Simulation summary

Crystal  Space group  Case  expt.  Method  Remark  Result
tetragonal PbTiO3  P4mm, No. 99  uniaxial strain ∥ [110]: +4.5%  unstrained PbTiO3 (P4mm): electronic permittivity = 6.25; unstrained PbTiO3 (tetragonal, P4mm): refractive index = 2.75 (at 589 nm)  GGA-PBEsol  -  one-third of the trace of the high-frequency dielectric tensor 7.601; directionally averaged long-wavelength refractive index 2.757
In2PSb  P-4m2, No. 115  +2.4% shear deformation between [100] and [001]  -  PET-OMat-S (machine-learned potential)  without LO-TO splitting  highest phonon wavenumber at q = 0 (without LO–TO splitting) 264 cm⁻¹
fcc Cu  -  -  shear modulus = 48 GPa (fcc), Young's modulus = 123 GPa (fcc), C11 = 176.2 GPa (fcc), C12 = 124.9 GPa (fcc), C44 = 75.4 GPa (cubic, single crystal, 298 K), Poisson's ratio = 0.33 (polycrystal, cast)  GGA-PBE  doubtful  GH 52.60 GPa; Hill-averaged Young's modulus 140.8 GPa; elastic tensor component C11 182.0 GPa; elastic tensor component C12 127.5 GPa; elastic tensor component C44 81.59 GPa; Poisson's ratio (Hill) 0.339
Ba2Zn3As2O2  I4/mmm, No. 139  biaxially strained by +1.5% in the (100) plane  -  GGA-PBEsol  doubtful: the gap is so narrow that the bands may be crossed or inverted  calculated band gap Eg 0.11 eV